Simulation summary

[r2SCAN, against HSE06's band edges] SrHgO2 (space group R-3m), K(Sr): acceptor ionization energy ΔE_A from the valence band edge = 0.86 eV, distance of the deepest charge transition level from the closer band edge = 0.86 eV